[r2SCAN] TiO2 (P3121), -0.5% uniaxial strain along [11-20]: a = 5.709 Å, lattice parameter c = 6.288 Å, ρ = 2.249 g/cm3, mean NN distance = 1.808 Å, shortest center-to-vertex distance in the Ti coordination polyhedron = 1.807 Å, maximum first-shell Ti–neighbour separation r_max = 1.809 Å [experiment: unstrained TiO2 (rutile, P42/mnm): density 4.24 g/cm³ (specific gravity)]
[r2SCAN+D3(BJ)] Bi2Te3, 2D form: ionization energy = 5.62 eV
[PBEsol] ordered MoSi0.5Ge1.5 (Pm), +2% biaxial strain in the (001) plane: DOS within ~0.4 eV of EF = 0.137 states/eV per atom, strain energy Es = 13.09 meV/atom, half-trace of the in-plane stress tensor (compression negative) = 6.859 GPa
[rev-vdW-DF2] MnI2 (C2/m), +3.6% uniaxial strain along [010] (remark: doubtful): hole conductivity effective mass (directional harmonic mean) = 0.912 m_e
[r2SCAN] PdAs (Cmc21): DOS within ~0.4 eV of EF = 0.398 states/eV per atom
[PBEsol] Ge2C3 (R3m): DOS within ~0.2 eV of EF = 0.131 states/eV per atom
[RPBE] wurtzite BP, +3% uniaxial strain along [11-20]: lowest optical phonon frequency at Γ (imaginary shown as negative) = 210.4 cm⁻¹
[PBE] ordered Sn0.25Si0.75O2 (Pmm2), -2% uniaxial strain along [001]: a = 6.260 Å, lattice parameter b = 6.274 Å, lattice parameter c = 5.570 Å, ρ = 5.024 g/cm3, mean NN distance = 1.797 Å, shortest center-to-vertex distance in the Si coordination polyhedron = 1.701 Å
[PBE] Ru3O4 (Fd-3m) (remark: doubtful): average volume per atom = 11.6 Å³/atom
[HSE06] SnMgSSe (R3m): calculated smallest direct gap = 1.150 eV
[PBE0@PBE] ZrS2, 2D form, +2% biaxial strain in its plane: E_vac − E_CBM = 4.37 eV
[PBEsol] ordered CdS0.25Se0.5Te0.25 (Pmm2), -2% uniaxial strain along [010]: strain energy Es = 1.791 meV/atom, σ (uniaxial, tension positive) = -0.907 GPa
[MACE-MPA-0 (machine-learned potential)] CoPt3GeSi3 (Pm): lowest optical phonon frequency at Γ (imaginary shown as negative) = 44.79 cm⁻¹
[PBE] WZrS2 (Pmm2): average volume per atom = 16.0 Å³/atom
[WC] ordered AlP0.25As0.75 (Pmm2): calculated electronic band gap = 1.19 eV
[r2SCAN] AlLaO3 (Imma), +3.6% biaxial strain in the (001) plane: calculated electronic band gap = 4.17 eV [experiment: unstrained AlLaO3 (amorphous): band gap 5.6 eV]
[PBEsol] K2NiF4-type SnSr2O4 (I4/mmm), -2.4% biaxial strain in the (100) plane: average volume per atom = 14.3 Å³/atom
[PBEsol] TiMg2SiO6 (R3), -3.6% uniaxial strain along [0001]: a = 4.955 Å, lattice parameter c = 13.07 Å, ρ = 3.953 g/cm3, mean NN distance = 1.849 Å, shortest center-to-vertex distance in the Ti coordination polyhedron = 1.884 Å, maximum first-shell Ti–neighbour separation r_max = 2.054 Å
[SevenNet-l3i5 (machine-learned potential)] YLuAl6O12 (P1): average volume per atom = 11.2 Å³/atom
[PET-OMat-S (machine-learned potential)] Sn3Ag2Au (Cmmm): average volume per atom = 22.5 Å³/atom
[r2SCAN+D3(BJ)] Te-I: GH = 15.47 GPa, E_Hill = 37.66 GPa, elastic tensor component C11 = 30.45 GPa, elastic tensor component C12 = 7.20 GPa, elastic tensor component C13 = 21.70 GPa, elastic tensor component C33 = 70.33 GPa [experiment: shear modulus 16.7 GPa (polycrystal, 298 K), Young's modulus 41.3 GPa (298 K, crystallographic direction not reported), C11 32.7 GPa (trigonal, single crystal), C12 9 GPa (single crystal, 293 K, ultrasonic), C13 25 GPa (single crystal, 295 K, sound velocity), C33 71.7 GPa (trigonal, single crystal, 298 K)]
[MACE-MPA-0 (machine-learned potential)] GaLiS2 (R3m): elastic tensor component C11 = 96.70 GPa, elastic tensor component C12 = 75.64 GPa, elastic tensor component C13 = 17.22 GPa, elastic tensor component C33 = 104.5 GPa, elastic tensor component C44 = 0.79 GPa
[PBE+U] Nb2Ni2CaO7 (I4/mmm): formation energy per atom = -2.33 eV atom⁻¹
[PBEsol] VTa3Se10 (Amm2), at 0.5 GPa: average volume per atom = 30.7 Å³/atom
[LDA] CrWSn2S8 (Pmm2) (remark: doubtful: the cells may differ in a second way, such as a distortion that only some of them made, so their differences needn't come from the stated change): formation energy per atom = -0.55 eV atom⁻¹
[LDA] ZnCoO2 (P3m1) (remark: not the ground state): a = 3.141 Å, lattice parameter c = 5.141 Å, ρ = 5.909 g/cm3, mean NN distance = 1.912 Å, shortest center-to-vertex distance in the Co coordination polyhedron = 1.898 Å, maximum first-shell Co–neighbour separation r_max = 1.954 Å
[PBE] SrZnO2 (P3m1), at 0.5 GPa: elastic tensor component C33 = 128.6 GPa, elastic tensor component C44 = 6.40 GPa, Hill-averaged Poisson ratio = 0.443, aggregate compressional wave velocity VP = 4.366 km/s, polycrystalline transverse sound velocity = 1.400 km/s, Debye temperature from elastic constants = 184.6 K
[r2SCAN] ZrWC (P3m1), -1.5% biaxial strain in the (11-20) plane: DOS within ~0.2 eV of EF = 0.351 states/eV per atom, mean magnitude of the group velocity on the Fermi surface = 2.351 10⁵ m/s, strain energy Es = 9.767 meV/atom, half-trace of the in-plane stress tensor (compression negative) = -7.175 GPa
[optB88-vdW] TiPBr, 2D form, +1.5% uniaxial strain in its plane, at right angles to a shortest lattice vector: E_vac − EF = 5.51 eV
[PBE+D3(BJ)] ZrSnS4 (P-3m1): a = 3.650 Å, lattice parameter c = 11.50 Å, ρ = 4.231 g/cm3, mean NN distance = 2.569 Å
[PET-OMAD-S+D3(BJ) (machine-learned potential)] WMo3S8 (Cm), +2% uniaxial strain along [010]: strain energy Es = 4.406 meV/atom, σ (uniaxial, tension positive) = 4.353 GPa
[PBEsol] SnBa3S5 (I4/mcm), +1% biaxial strain in the (001) plane: electron band mass = 0.65 m_e